| compound | system | functional | remark | segregation energy from the same sort of site in bulk CoSi2 (negative if bound) at the most stable site [eV] |
|---|---|---|---|---|
| Co substituting for Si at the Σ11 (113)[1-10] symmetric tilt grain boundary in fluorite CoSi2 | with 1.07 solute atoms per square nanometre | DFT (r2SCAN) | not checked against measurements | -0.90 |